DFT results

With transition-state theory on RPBE with PBEsol's prefactor, we obtain for a single Ag adatom at a B step (with a triangular microfacet) of Pd(111) (remark: the same calculation in r2SCAN+rVV10 missed its lab check on barriers; the slab's magnetism may be an artefact; only a scale, as the barrier is under 3 kT) a rate per path of hopping on the terrace (25 °C) of 1e+11 s⁻¹, a rate per path of hopping on the terrace (100 °C) of 1.7e+11 s⁻¹, a rate per path of hopping on the terrace (250 °C) of 3.1e+11 s⁻¹ and a rate per path of hopping on the terrace (400 °C) of 4.3e+11 s⁻¹. With transition-state theory on r²SCAN+rVV10 with RPBE's prefactor, we obtain for a single Hf adatom at a close-packed step of fcc Co(100) (remark: this method missed its lab check on barriers; the adatom is metastable, as it's lower once it enters or rearranges the surface) a rate per path of hopping on the terrace (25 °C) of 1.6e+06 s⁻¹, a rate per path of hopping on the terrace (100 °C) of 2.5e+07 s⁻¹, a rate per path of hopping on the terrace (250 °C) of 5.7e+08 s⁻¹ and a rate per path of hopping on the terrace (400 °C) of 3.2e+09 s⁻¹. With transition-state theory on RPBE with PBEsol's prefactor, we obtain for a single adatom of Cr at a step of type A (square microfacet) on Ru(0001) (remark: the same calculation in r2SCAN+rVV10 missed its lab check on barriers; functionals disagree on its spin) a rate per path of hopping on the terrace (25 °C) of 3.3e+09 s⁻¹, a rate per path of hopping on the terrace (100 °C) of 1.7e+10 s⁻¹, a rate per path of hopping on the terrace (250 °C) of 1e+11 s⁻¹ and a rate per path of hopping on the terrace (400 °C) of 2.9e+11 s⁻¹. With transition-state theory on r²SCAN+rVV10 with PBEsol's prefactor, we obtain for a lone Cr adatom at a step of Rh(100) whose edge runs along a close-packed row (remark: this method missed its lab check on barriers; the program warned about an electronic state; functionals disagree on its spin; the slab's magnetism may be an artefact) a rate per path of hopping on the terrace (25 °C) of 26 s⁻¹, a rate per path of hopping on the terrace (100 °C) of 4800 s⁻¹, a rate per path of hopping on the terrace (250 °C) of 1.8e+06 s⁻¹ and a rate per path of hopping on the terrace (400 °C) of 5e+07 s⁻¹. With transition-state theory on PBEsol, we obtain for an isolated Pt atom adsorbed at the B-type ledge of Ti(0001) (triangular microfacet geometry) (remark: the same calculation in r2SCAN+rVV10 missed its lab check on barriers; the program warned about an electronic state) a rate per path of hopping on the terrace (25 °C) of 3.8e+08 s⁻¹, a rate per path of hopping on the terrace (100 °C) of 2.1e+09 s⁻¹, a rate per path of hopping on the terrace (250 °C) of 1.5e+10 s⁻¹ and a rate per path of hopping on the terrace (400 °C) of 4.6e+10 s⁻¹. Calculations on a single Pt adatom at an A step (with a square microfacet) of Cu(111) with transition-state theory on PBEsol with r²SCAN+rVV10's prefactor (remark: the same calculation in r2SCAN+rVV10 missed its lab check on barriers; the adatom is metastable, as it's lower once it enters or rearranges the surface; only a scale, as the barrier is under 3 kT) yield a rate per path of hopping on the terrace (100 °C) of 8.9e+10 s⁻¹, a rate per path of hopping on the terrace (250 °C) of 1.9e+11 s⁻¹ and a rate per path of hopping on the terrace (400 °C) of 3e+11 s⁻¹. Calculations on a single Au adatom at an A step (with a square microfacet) of Pt(111) with transition-state theory on PBEsol (remark: the same calculation in r2SCAN+rVV10 missed its lab check on barriers) yield a rate per path of hopping on the terrace (25 °C) of 9.8e+08 s⁻¹, a rate per path of hopping on the terrace (100 °C) of 4.2e+09 s⁻¹, a rate per path of hopping on the terrace (250 °C) of 2.2e+10 s⁻¹ and a rate per path of hopping on the terrace (400 °C) of 5.5e+10 s⁻¹. Calculations on a single adatom of Sb at a step of type A (square microfacet) on Ni(111) with transition-state theory on RPBE (remark: the same calculation in r2SCAN+rVV10 missed its lab check on barriers; only a scale, as the barrier is under 3 kT) yield a rate per path of hopping on the terrace (100 °C) of 1.1e+11 s⁻¹, a rate per path of hopping on the terrace (250 °C) of 2.4e+11 s⁻¹ and a rate per path of hopping on the terrace (400 °C) of 3.6e+11 s⁻¹. With transition-state theory on r²SCAN+rVV10 with PBEsol's prefactor, we obtain for a single adatom of Au at a step of type A (square microfacet) on Zr(0001) (remark: this method missed its lab check on barriers; the slab's magnetism may be an artefact; only a scale, as the barrier is under 3 kT) a rate per path of hopping on the terrace (400 °C) of 7.7e+10 s⁻¹. With transition-state theory on RPBE with r²SCAN+rVV10's prefactor, we obtain for a lone Sn adatom at a step of W(110) whose edge runs along a close-packed row (remark: the same calculation in r2SCAN+rVV10 missed its lab check on barriers) a rate per path of hopping on the terrace (25 °C) of 380000 s⁻¹, a rate per path of hopping on the terrace (100 °C) of 8.6e+06 s⁻¹, a rate per path of hopping on the terrace (250 °C) of 3e+08 s⁻¹ and a rate per path of hopping on the terrace (400 °C) of 2.2e+09 s⁻¹. With transition-state theory on r²SCAN+rVV10, we obtain for an isolated Sb atom adsorbed at the B-type ledge of Ir(111) (triangular microfacet geometry) (remark: this method missed its lab check on barriers; the program warned about an electronic state) a rate per path of hopping on the terrace (25 °C) of 4e+06 s⁻¹, a rate per path of hopping on the terrace (100 °C) of 5.7e+07 s⁻¹, a rate per path of hopping on the terrace (250 °C) of 1.2e+09 s⁻¹ and a rate per path of hopping on the terrace (400 °C) of 6.3e+09 s⁻¹. With transition-state theory on RPBE with PBEsol's prefactor, we obtain for a lone W adatom at a step of Ta(110) whose edge runs along a close-packed row (remark: the same calculation in r2SCAN+rVV10 missed its lab check on barriers) a rate per path of hopping on the terrace (25 °C) of 1.5 s⁻¹, a rate per path of hopping on the terrace (100 °C) of 400 s⁻¹, a rate per path of hopping on the terrace (250 °C) of 240000 s⁻¹ and a rate per path of hopping on the terrace (400 °C) of 8.4e+06 s⁻¹. With transition-state theory on r²SCAN+rVV10, we obtain for an isolated Mn atom adsorbed at the B-type ledge of Os(0001) (triangular microfacet geometry) (remark: this method missed its lab check on barriers) a rate per path of hopping on the terrace (25 °C) of 8e+08 s⁻¹, a rate per path of hopping on the terrace (100 °C) of 4e+09 s⁻¹, a rate per path of hopping on the terrace (250 °C) of 2.5e+10 s⁻¹ and a rate per path of hopping on the terrace (400 °C) of 7e+10 s⁻¹. Calculations on a single adatom of Zn at a step of type A (square microfacet) on Re(0001) with transition-state theory on r²SCAN+rVV10 (remark: this method missed its lab check on barriers) yield a rate per path of hopping on the terrace (25 °C) of 1.5e+10 s⁻¹ and a rate per path of hopping on the terrace (100 °C) of 4e+10 s⁻¹. With transition-state theory on RPBE with r²SCAN+rVV10's prefactor, we obtain for an isolated Al adatom at an Mg-alloyed B-type step edge on Al(111) (Mg in alternate edge sites) (remark: the same calculation in r2SCAN+rVV10 missed its lab check on barriers; the added element's arrangement is assumed) a rate per path of hopping on the terrace (25 °C) of 1.1e+11 s⁻¹. With transition-state theory on PBEsol with r²SCAN+rVV10's prefactor, we obtain for a single adatom of Mo at a step of type A (square microfacet) on Ag(111) (remark: the same calculation in r2SCAN+rVV10 missed its lab check on barriers; the adatom is metastable, as it's lower once it enters or rearranges the surface; only a scale, as the barrier is under 3 kT) a rate per path of hopping on the terrace (25 °C) of 1.6e+11 s⁻¹, a rate per path of hopping on the terrace (100 °C) of 2.4e+11 s⁻¹, a rate per path of hopping on the terrace (250 °C) of 3.7e+11 s⁻¹ and a rate per path of hopping on the terrace (400 °C) of 4.7e+11 s⁻¹. Calculations on an isolated Ag atom adsorbed at the B-type ledge of Au(111) (triangular microfacet geometry) with transition-state theory on PBEsol with r²SCAN+rVV10's prefactor (remark: the same calculation in r2SCAN+rVV10 missed its lab check on barriers) yield a rate per path of hopping on the terrace (25 °C) of 5e+10 s⁻¹. With transition-state theory on PBEsol with r²SCAN+rVV10's prefactor, we obtain for an isolated W atom adsorbed at the B-type ledge of Mg(0001) (triangular microfacet geometry) (remark: the same calculation in r2SCAN+rVV10 missed its lab check on barriers; the adatom is metastable, as it's lower once it enters or rearranges the surface; functionals disagree on its spin; only a scale, as the barrier is under 3 kT) a rate per path of hopping on the terrace (25 °C) of 1.3e+11 s⁻¹, a rate per path of hopping on the terrace (100 °C) of 2e+11 s⁻¹, a rate per path of hopping on the terrace (250 °C) of 3.3e+11 s⁻¹ and a rate per path of hopping on the terrace (400 °C) of 4.4e+11 s⁻¹. Calculations on a lone Ir adatom at a step of Nb(110) whose edge runs along a close-packed row with transition-state theory on r²SCAN+rVV10 with PBEsol's prefactor (remark: this method missed its lab check on barriers; the adatom is metastable, as it's lower once it enters or rearranges the surface; the program warned about an electronic state; the slab's magnetism may be an artefact) yield a rate per path of hopping on the terrace (25 °C) of 270 s⁻¹, a rate per path of hopping on the terrace (100 °C) of 23000 s⁻¹, a rate per path of hopping on the terrace (250 °C) of 3.7e+06 s⁻¹ and a rate per path of hopping on the terrace (400 °C) of 6.2e+07 s⁻¹.